Computed values

layered hexagonal (held flat) ZnO with Cd on 8.33% of the cation sites, clamped to the wurtzite phase's (0001) plane at +2% biaxial strain, one quasi-random Zn44Cd4O48 cell by r2SCAN (remark: not checked against measurements) -> cell parameter a 3.332 Å, cell parameter c 4.756 Å
wurtzite GaN with Ca on 16.7% of the cation sites and Zr on 16.7% of the cation sites, (0001) film at 0% biaxial strain, one quasi-random Ga32Ca8Zr8N48 cell by r²SCAN+rVV10 (remark: not checked against measurements) -> cell parameter a 3.356 Å, cell parameter c 5.291 Å
wz-GaN:Zn,Ge with 25% Zn and 25% Ge as percentages of all cation sites, fully relaxed, single Ga24Zn12Ge12N48 SQS by PBEsol (remark: not checked against measurements) -> cell parameter a 3.187 Å, cell parameter c 5.196 Å
MoSi2 (P6222), crystal structure: C40 by PBEsol (remark: treated as a metal, though r2SCAN gives it a small gap) -> unit-cell edge length a 4.576 Å, cell parameter along the c axis 6.570 Å
Al0.75Sc0.25N in the zinc blende structure with silicon occupying 4.17% of the cation sites and carbon 4.17% of the anion sites, fully relaxed, single Al34Sc12Si2C2N46 SQS by LDA (remark: not checked against measurements) -> cell parameter a 4.457 Å
Fe-substituted wurtzite AlN (8.33% cation-site substitution), fully relaxed, single Al44Fe4N48 SQS by PBEsol (remark: not checked against measurements) -> cell parameter a 3.121 Å, cell parameter c 4.998 Å
Be-Hf codoped zincblende GaN with 12.5% and 12.5% of the cations replaced, respectively, fully relaxed, single Ga36Be6Hf6N48 SQS by r²SCAN+rVV10 (remark: not checked against measurements) -> cell parameter a 4.486 Å
layered hexagonal (held flat) AlN with Mg on 16.7% of the cation sites and Si on 16.7% of the cation sites, clamped to the wurtzite phase's (0001) plane at +3% biaxial strain, one quasi-random Al32Mg8Si8N48 cell by LDA (remark: not checked against measurements) -> cell parameter a 3.193 Å, cell parameter c 4.223 Å
Al0.75Sc0.25N:Zn,Hf (2.08 and 2.08 cat%, respectively), layered hexagonal structure with the layers fixed flat, fully relaxed, single Al34Sc12HfZnN48 SQS by LDA (remark: not checked against measurements) -> cell parameter a 3.383 Å, cell parameter c 4.231 Å
Ti-substituted Pca2₁ Hf0.5Zr0.5O2, 12.5% of cation sites, (111) film, in-plane biaxial strain +2%, a single quasi-random Hf14Zr14Ti4O64 configuration by PBEsol (remark: not checked against measurements) -> cell parameter a 5.301 Å, lattice parameter b 5.022 Å, cell parameter c 5.060 Å
layered hexagonal ZnS doped with 33.3 cat% Cd, held flat, fully relaxed, single Zn32Cd16S48 SQS by r²SCAN+rVV10 (remark: not checked against measurements) -> cell parameter a 4.082 Å, cell parameter c 5.801 Å
Ruddlesden-Popper phase Ba4Ti3O10, stress-free, space group Fmm2, the ideal Ruddlesden-Popper cell's axes a ≤ b by PBEsol -> lattice parameter along the a axis 3.999 Å, b 3.999 Å, unit-cell edge length c 29.002 Å, formula-unit volume 231.85 Å³
Sr-substituted Zn0.67Mg0.33O in the zinc blende structure, with a Sr cation site fraction of 16.7%, fully relaxed, single Zn24Mg16Sr8O48 SQS by r2SCAN (remark: not checked against measurements) -> cell parameter a 4.697 Å
thulium-doped ZrO2 in the polar Pca2_1 phase, Tm on 6.25% of cation sites with compensating V_O on 1.56% of O sites, fully relaxed, single Zr30Tm2O63 SQS by PBEsol (remark: not checked against measurements) -> cell parameter a 5.263 Å, lattice parameter b 5.063 Å, cell parameter c 5.096 Å
rutile TiO2 with 2 Ga for Ti and 1 O vacancy in 8 formula units, lowest arrangement found, (110) film clamped to the lattice of MoO2, space group P1, the ideal rutile cell's axes a ≤ b by PBEsol (remark: not checked against measurements; for one orientation of the dopants; the film keeps a shear from its dopants' order) -> lattice parameter along the a axis 4.770 Å, b 4.783 Å, unit-cell edge length c 2.774 Å
polar Pca2₁ phase of Hf0.5Zr0.5O2 with 6.25 cat.% La and Cl on 3.12% of anion sites, fully relaxed, single Hf15Zr15La2O62Cl2 SQS by HSE06 (remark: not checked against measurements) -> cell parameter a 5.324 Å, lattice parameter b 5.112 Å, cell parameter c 5.135 Å
TiO2:Mg (rutile, 1 Mg_Ti + 1 V_O in 8 f.u.), lowest-energy config. found, (110) film strained to match IrO2, s.g. Cm, ideal rutile axes a ≤ b by r²SCAN+rVV10 (remark: not checked against measurements; for one orientation of the dopants; the film keeps a shear from its dopants' order) -> lattice parameter along the a axis 4.491 Å, b 4.491 Å, unit-cell edge length c 3.161 Å
8-formula-unit BaTiO3 perovskite supercell with 2 La substituted for Ba and 2 Ga for Ti, monoclinic Cm, one special quasirandom structure, stress-free, pseudocubic axes a ≤ b ≤ c by PBEsol (remark: not checked against measurements) -> lattice parameter along the a axis 3.942 Å, b 3.961 Å, unit-cell edge length c 3.961 Å, formula-unit volume 61.86 Å³, average bond angle at the anions bridging octahedra 174.3 °, largest deviation of α, β or γ from 90° 0.1 °
B3 (zinc blende) AlN with 4.17% of the anion sites substituted by P, Al48P2N46 supercell, zero stress by r2SCAN (remark: not checked against measurements) -> cell parameter a 4.415 Å
layered hexagonal (held flat) AlN with Si on 6.25% of the cation sites and compensating vacancies on 2.08% of the cation sites, clamped to the wurtzite phase's (0001) plane at +1% biaxial strain, one quasi-random Al44Si3N48 cell by LDA (remark: not checked against measurements) -> cell parameter a 3.111 Å, cell parameter c 4.313 Å
B3 (zinc blende) Al0.75Sc0.25N with 4.17% of the anion sites substituted by P, fully relaxed, single Al36Sc12P2N46 SQS by r²SCAN+rVV10 (remark: not checked against measurements) -> cell parameter a 4.533 Å
GaN:Mg,Si (8.33 and 8.33 cat%, respectively), layered hexagonal structure with the layers fixed flat, lattice-matched in plane to wurtzite (0001), biaxially strained by -2%, one SQS supercell (Ga40Mg4Si4N48) by PBEsol (remark: not checked against measurements) -> cell parameter a 3.112 Å, cell parameter c 5.318 Å
titanium-doped zinc blende ZnO, 4.17% of cation sites, with vacancy compensation on 4.17% of cation sites, fully relaxed, single Zn44Ti2O48 SQS by r2SCAN (remark: not checked against measurements) -> cell parameter a 4.559 Å
AlN:Mg,Sn (16.7 and 16.7 cat%, respectively), layered hexagonal structure with the layers fixed flat, fully relaxed, single Al32Mg8Sn8N48 SQS by LDA (remark: not checked against measurements) -> cell parameter a 3.380 Å, cell parameter c 4.292 Å